Calculated properties

ordered CsSn0.5Ge0.5Te2 (P21/c) / r2SCAN+rVV10 / density: 4.82 g/cm³ / energy above competing phases: 29 meV/atom / cohesive energy: 3.05 eV/atom
CoZn3 (I4/mmm) / r²SCAN / density: 8.33 g/cm³ / cohesive energy: 2.32 eV/atom / states at Fermi level: 0.134 per eV per atom
Cs2GaP (Fmmm) / r²SCAN / density: 4.05 g/cm³ / energy above competing phases: 90 meV/atom / cohesive energy: 2.29 eV/atom / states at Fermi level: 0.27 per eV per atom
HoRuB2 (Pnma) / r²SCAN / density: 9.74 g/cm³ / energy above competing phases: -7 meV/atom / states at Fermi level: 0.61 per eV per atom
As4S3 (R3m) / r2SCAN+rVV10 / density: 3.63 g/cm³ / energy above competing phases: 15 meV/atom / cohesive energy: 3.19 eV/atom [observed: As4S3 (dimorphite, Pnma): density = 3.6 g/cm³ (calculated from X-ray cell)]
Lu4C3 (I-43d) / r2SCAN+rVV10 / density: 11.32 g/cm³ / energy above competing phases: -24 meV/atom / cohesive energy: 6.47 eV/atom
CrTiO2N (Cc) / GGA-PBEsol / density: 4.99 g/cm³ / energy above competing phases: 158 meV/atom
PN2H (P212121) / r2SCAN+rVV10 / density: 2.63 g/cm³ / energy above competing phases: -61 meV/atom / cohesive energy: 4.39 eV/atom